Calculated properties

With PBE+D3, we obtain for the (0001) surface plane of low quartz (O2Si) (9.1 Å film) (remark: doubtful: it includes the strain energy of another functional's geometry) a surface energy of 2.37 J/m2. When O2Si (quartz, P3121) is measured, the mean surface energy is 0.78 J/m² (powder).
Calculations on the (100) surface of NaAlGe (P4/nmm) (12.4 Å film) with PET-OMAD-S (machine-learned potential) yield a surface energy of 0.64 J/m2.
With LDA (VWN), we obtain for a (010)-oriented CrP2V surface (Imm2, orthorhombic) (9.4 Å film) (remark: doubtful: it includes the strain energy of another functional's geometry) a surface energy of 3.05 J/m2.
With PBEsol, we obtain for the (11-20) surface of TlBiS2 (R-3m) (4.1 Å film) a surface energy of 0.26 J/m2.